Calculated properties

At the RPBE level, Al (Fm-3m) (remark: not checked against measurements) shows an Al Frenkel pair formation energy for well-separated defects of 3.31 eV.